First-principles data

crystal, symmetry, case, method, remark, result
wurtzite AlN co-doped with Mg (8.33% of cation sites) and Si (8.33% of cation sites), -, "(0001) film at +1% biaxial strain, one quasi-random Al40Mg4Si4N48 cell", PBEsol, the same calculation in r2SCAN+rVV10 missed its lab check, optical permittivity perpendicular to c 4.61; optical permittivity along c 4.83
vapor-phase conversion of WO2Cl2 and CO to WOCl2 and CO2 via oxygen transfer, -, -, ωB97X-D3(BJ), -, "activation entropy at 298 K and 1 bar (from separated reactants, singlet path) -149.9 J/(mol K); zero-point contribution to the activation enthalpy (from separated reactants, singlet path) 5.6 kJ/mol"
MoSe2 (bottom)/H-MoSTe (top) bilayer with AbA CaC stacking and S-Mo-Te planes in ascending order, -, "sites lettered from the bottom, anions in capitals, strained to a common lattice", optB86b-vdW, not checked against measurements; sensitive to the choice of valence shells, energy relative to AbA BcB stacking 8.79 meV per unit cell; interlayer spacing between the facing atomic planes 3.066 Å
gas-phase reaction MoOF4 + Si(CH3)(OSiH3)3 → Mo(OSi(OSiH3)3)(CH3)F4, -, second reactant: a molecular model of a methyl; surface modeled: a low-k organosilicate, ωB97M-V//ωB97X-D3(BJ), -, Eckart tunneling factor at the highest transition state (100 °C) 1; Eckart tunneling factor at the highest transition state (200 °C) 1; Eckart tunneling factor at the highest transition state (300 °C) 1; Eckart tunneling factor at the highest transition state (400 °C) 1
unsupported (100) nanosheet comprising 6 cationic layers of antipolar Pbca-ZrO2, -, "indexed on a 10.1 × 5.3 × 5.1 Å cell, at -3% biaxial strain, bare", r2SCAN+rVV10, not checked against measurements, "in-plane stress along the cell's 4.93 Å edge (of the equally strained bulk crystal, positive if tensile) -11.61 GPa; in-plane stress perpendicular to the cell's 4.93 Å edge (of the equally strained bulk crystal, positive if tensile) -13.29 GPa; in-plane shear stress magnitude along the cell's 4.93 Å edge (of the equally strained bulk crystal) 0.02 GPa; surface stress along the cell's 4.93 Å edge (positive if tensile) 3.35 N/m; surface stress perpendicular to the cell's 4.93 Å edge (positive if tensile) 5.00 N/m; magnitude of the shear surface stress along the cell's 4.93 Å edge 0.01 N/m"
amorphous SiO2 surface bearing 4.1 OH groups per nm², -, "reaction O-[C5H13O2Si]* + Hf(OtBu)4 → O-Hf(OtBu)3* + [C5H13O2Si]OtBu (Hf(OtBu)4 = tetrakis(tert-butoxo)hafnium) at a full inhibitor layer of trimethoxy(propyl)silane (bound by Si(nPr)(OMe)3 + H* → SiC5H13O2* + CH4O; 2.8 per nm²), 1.45 nm² cell, gas at 10 Pa", transition-state theory on rev-vdW-DF2//r2SCAN+rVV10, "not checked against measurements; from a constrained structure, not a true saddle; one patch of a glass that a learned potential made; the final products' energy is unknown; the slab has a lower form; with estimated vibrations", "log10 of the net rate per site in s⁻¹, ignoring competing reactions (150 °C) -66.9; log10 of the net rate per site in s⁻¹, ignoring competing reactions (250 °C) -55.7; log10 of the net rate per site in s⁻¹, ignoring competing reactions (350 °C) -48.1"
short-circuited Mo(110)/Hf0.5Zr0.5O2(001)/Mo(110) capacitor with a polar Pca2_1 film, -, "8 cation planes thick, ordered alloy, bcc Mo strained to fit the film, abrupt single-domain model, polarization counted from cubic fluorite, with 1/2 N added for each outermost cation at its top interface", PBEsol on r2SCAN+rVV10 geometries, not checked against measurements, difference between the polarities in the two interfaces' mean electron barrier (polarized up minus down) 0.10 eV; energy difference between the polarities (polarized up minus down) -0.17 J/m²
gaseous HfCpBr2, -, name: dibromo(cyclopentadienyl)hafnium, ωB97M-V without VV10//ωB97X-D3(BJ), not checked against measurements, mean static electronic polarizability 19.9 Å³
"aqueous conversion of [Hg(C2H3N3)(OH)(H2O)2]⁺ (seesaw, singlet, ligand bound by 1 ring N, protonated at ring N) to [Hg(C2H3N3)(OH)(H2O)3]⁺ (trigonal bipyramidal, singlet, ligand bound by 1 ring N, protonated at ring N)", -, "balanced by liquid water; ligand, in any protonation state: 1,2,4-triazole", ωB97M-V/SMD//B3LYP-D4 with 12 explicit outer waters and a learned potential's vibrations, not checked against measurements; unsure by about 10 kJ/mol, standard Gibbs energy change at 25 °C 13.0 kJ/mol
gas-phase dissociation Sn(OH)(Me-amd) → Sn(Me-amd) + OH, -, "Me-amd: N,N'-dimethylacetamidinato", B2GP-PLYP-D3(BJ)//ωB97X-D3(BJ), not checked against measurements, bond dissociation energy at 0 K 3.91 eV
C54 TiSi2, Fddd, S on Ti's site, RPBE, not checked against measurements, lowest principal value of the elastic dipole (positive if it expands the crystal) 5.3 eV; middle principal value of the elastic dipole (positive if it expands the crystal) 8.6 eV; highest principal value of the elastic dipole (positive if it expands the crystal) 8.8 eV
amorphous 2:2:1 indium-gallium-zinc oxide, -, "O atom (bonded to 2 In, 1 Ga and 1 Zn at 1.91 to 2.30 Å), defect-free, quenched sample 2", HSE06 on r2SCAN geometries, such values missed their lab check; a learned potential made the glass, quadrupole coupling C_Q of ¹⁷O -4.42 MHz
gas-phase reaction Si(NiPr2)(OMe)3 → Si(OMe)3 + NiPr2, -, -, r2SCAN-D4//PBE0-D3(BJ), not checked against measurements, bond dissociation enthalpy at 298 K 382.9 kJ/mol
"otherwise H-covered Si0.75Ge0.25(001)-2×1, strained to the lattice of Si (−1.0%)", -, "reaction Cl* + H* → HCl(g) (recombinative desorption) at the two atoms of one dimer (Si-Cl and Si-H), 2.36 nm² cell", r2SCAN+rVV10, one random arrangement of the alloy; the saddle may be that of another motion, Cl-H distance at the transition state (a bond that the reaction forms) 1.28 Å; Si-H distance at the transition state (a bond that the reaction breaks) 3.96 Å; Si-Cl distance at the transition state (a bond that the reaction breaks) 3.00 Å; lower bound on the transition state's imaginary frequency 110 cm-1
dissociation of adsorbed AlH(CH3)2 into adsorbed AlH(CH3) and CH3 on mixed Al/Ni-terminated NiAl(110) precovered with 12.8 aluminum atoms per nm², -, 0.94 nm² cell, harmonic transition-state theory on optB88-vdW//rev-vdW-DF2, the same calculation in rev-vdW-DF2 missed its lab check on clean surfaces' barriers; an adsorbed state may be short-lived; the surface itself rearranges, "log10 of the backward rate constant in s⁻¹ (300 °C, per site at unit coverages) 10.0"
gaseous MgFCl, -, name: chlorofluoromagnesium, r2SCAN-D4//ωB97X-D3(BJ), not checked against measurements, adiabatic ionization energy 11.35 eV; vertical electron affinity 0.50 eV; adiabatic electron affinity 1.00 eV; anion vertical detachment energy 1.68 eV